formula	space group	functional	lowest optical phonon at the zone centre (negative if imaginary) [cm⁻¹]
HfAs2O6F2	P-3m1	r2SCAN+D3(BJ)	-40.48